First-principles data

formula  space group  system  method  remark  formation energy [eV]
Cl₂Mn₂S  C2/m, no. 12  point defect V_{Mn}⁰, 30-atom supercell, elemental reference states  PET-OMat-S (machine-learned potential)  doubtful: it includes the strain energy of another functional's geometry  0.95
Sc10Ga3Bi3  P-62m  neutral Sc-on-Bi antisite, 32-atom cell, from the pure elements  PET-OMAD-S (machine-learned potential)  -  2.89
In5Al2Sb7  Imm2  neutral Sb vacancy (site 1 of 4), 28-atom cell, from the pure elements  r²SCAN  -  2.88
AsCr₃Cu₂S₈  R3̄m, no. 166  point defect V_{S}⁰ (next to 3 Cr and 1 Cu), 28-atom supercell, elemental reference states  PBEsol  -  2.50
scandium indium gallium nitride ScIn₆GaN₈  C2/m, no. 12  point defect V_{N}⁰ (site 4 of 4), 32-atom supercell, elemental reference states  LDA  doubtful: it includes the strain energy of another functional's geometry  1.65
calcium platinum tin silicide Ca₂Pt₄SnSi₃  P4̄m2, no. 115  point defect V_{Ca}⁰, 30-atom supercell, elemental reference states  PBEsol  -  3.61
D03 Mg₃Y  -  point defect V_{Y}⁰, 32-atom cell, Y-rich growth conditions  r²SCAN  -  0.62
Al₄As₃Ga₂Sb₃  Pm, no. 6  point defect V_{As}⁰ (site 2 of 3), 24-atom supercell, elemental reference states  LDA  doubtful: it includes the strain energy of another functional's geometry  3.52
W3MoCu2Al10  P4/mmm  neutral C interstitial, 32-atom cell, from the pure elements  PBEsol  -  0.93
Ag₃Al₅ intermetallic  P2/m, no. 10  point defect Ag_{Al}⁰ (next to 3 Ag and 9 Al), 32-atom cell, Ag-rich growth conditions  HSE06  doubtful: it includes the strain energy of another functional's geometry  0.12
RbMgAuTe2  C2/m  neutral Rb vacancy, 30-atom cell, from the pure elements  SG4  doubtful: it includes the strain energy of another functional's geometry  2.66
SrIr5Zn7  C2  neutral Zn vacancy (next to 4 Ir, 1 Sr and 5 Zn), 26-atom cell, from the pure elements  HSE06  doubtful: it includes the strain energy of another functional's geometry  1.36
niobium selenide Nb₂Se₉  C2/c, no. 15  point defect V_{Se}⁰ (site 2 of 5), 44-atom cell, Se-rich growth conditions  r²SCAN+D3(BJ)  -  1.02
yttrium scandium selenide Y₄ScSe₇  Cm, no. 8  point defect V_{Y}⁰ (site 1 of 4), 36-atom supercell, elemental reference states  PET-OMAD-S (machine-learned potential)  -  3.46
GePt₂Si₂  P1̄, no. 2  point defect V_{Pt}⁰ (9-fold site), 30-atom supercell, elemental reference states  r²SCAN  -  2.70
Y6Ge2As3Se  P-1  neutral B interstitial, 36-atom cell, from the pure elements  PET-MAD-S 1.6 (machine-learned potential)  -  0.15
magnesium titanium niobium oxide MgTiNb₂O₈  C2, no. 5  point defect V_{Nb}⁰ (4-fold site), 24-atom supercell, elemental reference states  AM05  doubtful: it includes the strain energy of another functional's geometry  15.50
Ba₂Ag₃InAl₄ intermetallic  P4̄m2, no. 115  point defect V_{Al}⁰ (site 3 of 3), 30-atom supercell, elemental reference states  HSE06  doubtful: it includes the strain energy of another functional's geometry  0.53
BaCaFeO₆Sr  F4̄3m, no. 216  point defect Baᵢ⁰, 30-atom supercell, elemental reference states  r²SCAN  -  -0.24
hafnium tantalum niobium carbide HfTa₂NbC₄  Pmm2, no. 25  point defect V_{Nb}⁰, 32-atom supercell, elemental reference states  PBEsol  doubtful  5.24
Sr3Pd3Si  P-1  neutral Pd vacancy (next to 2 Pd), 28-atom cell, from the pure elements  PET-OMat-S (machine-learned potential)  -  1.25
TiCoAgAl intermetallic  P4mm, no. 99  point defect V_{Ag}⁰, 32-atom supercell, elemental reference states  PBEsol  doubtful: the cells may be in different spin or electronic states, so their differences needn't come from the stated change  1.11
In3Au4Sb3Bi2  Cm  neutral Au vacancy (next to 3 Bi and 5 Sb), 36-atom cell, from the pure elements  PET-OMat-S (machine-learned potential)  doubtful  0.48
SeTe₇V₃W  R3m, no. 160  point defect Se_{Te}⁰ (site 7 of 7), 36-atom supercell, elemental reference states  PBEsol  doubtful: it includes the strain energy of another functional's geometry  -0.61
cadmium zinc sulfide Cd₂Zn₃S₅  Cm, no. 8  point defect V_{Cd}⁰ (site 1 of 2), 30-atom supercell, elemental reference states  r²SCAN  -  4.37
chromium nitride CrN₂  P6̄m2, no. 187  point defect Nᵢ⁰, 36-atom cell, N-rich growth conditions  PBEsol  -  7.33
HfZrNb2S8  C2/m  neutral S vacancy (site 4 of 4), 24-atom cell, from the pure elements  HSE06+D3(BJ)  doubtful: it includes the strain energy of another functional's geometry  4.41
manganese hafnium fluoride MnHfF₆  Fm3̄m, no. 225  point defect Mn_{Hf}⁰, 32-atom supercell, elemental reference states  PBEsol  -  7.12
NiTe2V2O10  P-1  neutral O vacancy (next to 1 Te and 2 V), 30-atom cell, from the pure elements  MS1  doubtful: it includes the strain energy of another functional's geometry  3.17
Ga₂SSe  -  point defect V_{Ga}⁰ (next to 1 Ga, 2 S and 1 Se) in a sheet, 32-atom supercell, elemental reference states  PBEsol  -  2.72
calcium silver zinc silicide CaAgZnSi₂  I4̄m2, no. 119  point defect Agᵢ⁰, 25-atom supercell, elemental reference states  LDA  doubtful: it includes the strain energy of another functional's geometry  1.92
Ta₄W₃Mo₄ intermetallic  C2/m, no. 12  point defect Ta_{Mo}⁰ (next to 3 Mo, 2 Ta and 3 W), 44-atom supercell, elemental reference states  PBEsol  -  -0.10